DFT results

* Be5Ge2Si3N10 (Pna21), (210) surface: r²SCAN (remark: may be polar) surface energy 2.39 J/m^2
* Cu4MgO5 (#87): r²SCAN incompressibility 125 GPa
* K3AgMg4(PO4)4·4H2O (#1): r²SCAN energy gain upon hole self-trapping 1.41 eV, position of the hole polaron level relative to the valence band edge 2.89 eV
* Ni6OF10 (#2): r²SCAN+U calculated minimum vertical gap between the valence and conduction bands 3.02 eV
* NaAg2Y3F12 (#143): r²SCAN mass density 5.40 g cm⁻³, energy relative to competing phases 7 meV/atom, cohesive energy 5.22 eV atom⁻¹
* Sc6S7 (#147): r²SCAN+rVV10 mass density 3.34 g cm⁻³, cohesive energy 5.76 eV atom⁻¹, total DOS at the Fermi energy 0.408 per eV per atom
* CsLa4Ta5W3O28 (#1): r²SCAN surface area fraction of the dominant form on the equilibrium crystal shape 75 %
* Y2CI2 (#166), interstitial H: the study of a defect (r²SCAN+rVV10, against HSE06's band edges) defect formation energy (DFE) with E_F at the center of the band gap, under defect-favoring growth conditions -0.08 eV
* ZnMoO4 (P2/c): r²SCAN+U+rVV10 incompressibility 159 GPa
* GdHg7Zn8PSe8S7(11-1) surface (#8): r²SCAN+rVV10 (remark: may be polar) surface energy 0.57 J/m^2
* WCo7 (#187): r²SCAN maximum local moment m_max 2.03 μB, saturation magnetic polarisation J_s 1.15 T, magnitude of the spin polarization at the Fermi level 50 %, energy change from FM to the most stable non-FM ordering 64 meV per magnetic atom
* Zr2Si2SbTe (#11): r²SCAN formation energy from the elements -0.70 eV atom⁻¹